First-principles data

GGA-PBEsol gives tetragonal HgTe [P4₂/mnm] (+1% (001) biaxial strain) an E_strained − E_unstrained of 1.156 meV atom⁻¹ and an average in-plane stress (σxx + σyy)/2 (tensile > 0) of 0.506 GPa.

r2SCAN meta-GGA gives orthorhombic CsBrF₂ [Pnnm] (+1.5% (010) biaxial strain) an E_strained − E_unstrained of 0.797 meV atom⁻¹ and an average in-plane stress (σxx + σyy)/2 (tensile > 0) of 0.299 GPa.

r2SCAN meta-GGA predicts that MgZn3O4 [I-42m] (+0.5% uniaxial strain along [100]) has an E_strained − E_unstrained of 0.049 meV atom⁻¹ and a uniaxial tensile stress (negative in compression) of 0.298 GPa.

BEEF-vdW gives trigonal MgCd₃Hg₂S₆ [P3m1] (uniaxially strained by +1.6% along [112̄0]) an E_strained − E_unstrained of 0.827 meV atom⁻¹ and a uniaxial tensile stress (negative in compression) of 0.683 GPa.

r2SCAN+SOC gives orthorhombic NbW₂Mo₉ [Immm] (+1.5% (010) biaxial strain) (remark: doubtful) an E_strained − E_unstrained of 9.769 meV atom⁻¹.

GGA-PBEsol predicts that tetragonal CGe₂Si₅ [I4̄2m] ([110]–[001] shear strain: +2.25%) has an E_strained − E_unstrained of 2.435 meV atom⁻¹ and a shearing stress of 1.962 GPa.

PET-OMAD-S (machine-learned potential) gives TiAu4 [I4/m] (+2.4% biaxial strain in the (110) plane) an E_strained − E_unstrained of 10.56 meV atom⁻¹ and an average in-plane stress (σxx + σyy)/2 (tensile > 0) of 4.266 GPa.

GGA-PBEsol predicts that cubic ZrMnCoGe [F4̄3m] (-1.5% (001) biaxial strain) has an E_strained − E_unstrained of 6.905 meV atom⁻¹ and an average in-plane stress (σxx + σyy)/2 (tensile > 0) of -5.607 GPa.

SOGGA predicts that zinc-blende BP [F-43m] (-3.6% biaxial strain in the (111) plane) has an E_strained − E_unstrained of 46.48 meV atom⁻¹ and an average in-plane stress (σxx + σyy)/2 (tensile > 0) of -19.10 GPa.

MACE-MPA-0 (machine-learned potential) gives trigonal In₂Al₄P₃Sb₃ [P3m1] (-2% (112̄0) biaxial strain) an E_strained − E_unstrained of 7.314 meV atom⁻¹ and an average in-plane stress (σxx + σyy)/2 (tensile > 0) of -2.227 GPa.

PET-MAD-S 1.6 (machine-learned potential) predicts that monoclinic LaY₃Pd₄O₁₀ [Pm] (-1.2% (001) biaxial strain) has an E_strained − E_unstrained of 2.704 meV atom⁻¹ and an average in-plane stress (σxx + σyy)/2 (tensile > 0) of -2.902 GPa.

GGA-PBEsol gives triclinic Cu₂ZnSnS₃Se [P1] (uniaxially strained by +1% along [010]) an E_strained − E_unstrained of 0.316 meV atom⁻¹ and a uniaxial tensile stress (negative in compression) of 0.506 GPa.

PET-MAD-S 1.6 (machine-learned potential) gives Co2HfSi2 [I4/mmm] (+3% biaxial strain in the (100) plane, other dimensions held) an E_strained − E_unstrained of 28.87 meV atom⁻¹ and an average in-plane stress (σxx + σyy)/2 (tensile > 0) of 11.04 GPa.

SevenNet-0 (machine-learned potential) gives monoclinic Ga₂S₃ (-1.2% (001) biaxial strain) an E_strained − E_unstrained of 1.128 meV atom⁻¹ and an average in-plane stress (σxx + σyy)/2 (tensile > 0) of -0.697 GPa.

r2SCAN meta-GGA gives orthorhombic Cs₃Au₂I [Immm] (uniaxially strained by -3% along [001]) an E_strained − E_unstrained of 1.065 meV atom⁻¹ and a uniaxial tensile stress (negative in compression) of -0.212 GPa.

r2SCAN meta-GGA predicts that B1 PbS (-2% (111) biaxial strain) has an E_strained − E_unstrained of 5.755 meV atom⁻¹ and an average in-plane stress (σxx + σyy)/2 (tensile > 0) of -1.756 GPa.